We ran HISS on CuRh3Al4 (space group No. 229) (remark: doubtful: the cell and its end members may not have kept one structure) and found that its excess enthalpy over a mechanical mixture of Pm-3m RhAl and Pm-3m CuAl is 16.28 meV atom⁻¹.